Computed values

r2SCAN+rVV10 run on LaKP2Se6 (P21, monoclinic) finished: magnetic moment = 0.0 μB/atom
PBE+U run on Mo2BaKO6 (F-43m, cubic) finished: magnetic moment = 0.0 μB/atom
DFT (r2SCAN) run on Y2GaAl5 (Amm2) finished: magnetic moment = 0.0 μB/atom
DFT (r2SCAN) run on Pd3FeB (Pm-3m, cubic) finished: magnetic moment = 0.0 μB/atom
hybrid DFT (HSE06) run on InLaTe2 (Pmmn, orthorhombic) finished: magnetic moment = 0.0 μB/atom
PBE+U run on LiVPO4 (Cmcm) finished: magnetic moment = 0.0 μB/atom
DFT (r2SCAN) run on Ir2CoFe (Pmm2, orthorhombic) finished: magnetic moment = 0.0 μB/atom
r2SCAN+D4 run on Li2SiO3 (lithium metasilicate) (Cmc21, orthorhombic) finished: magnetic moment = 0.0 μB/atom
r2SCAN+rVV10 run on filled skutterudite Os4CeP12 finished: magnetic moment = 0.0 μB/atom
DFT (r2SCAN) run on SrSi2S5 (Fd-3m, cubic) finished: magnetic moment = 0.0 μB/atom
DFT (r2SCAN) run on LuNa3O3 (P63/mmc, hexagonal) finished: magnetic moment = 0.0 μB/atom
DFT (r2SCAN) run on FeScGe (P-62m, hexagonal) finished: magnetic moment = 0.0 μB/atom
r2SCAN+rVV10 run on Rb2CrF6 (C2/m) (remark: the magnetic order is undecided) finished: magnetic moment = 0.2 μB/atom
r2SCAN+rVV10 run on TiAsS (Immm, orthorhombic) finished: magnetic moment = 0.0 μB/atom
DFT-PBE run on AuRbCl3 (I4/mmm, tetragonal) finished: magnetic moment = 0.0 μB/atom
r2SCAN+rVV10 run on C42Bi2O3 (P3) finished: magnetic moment = 0.0 μB/atom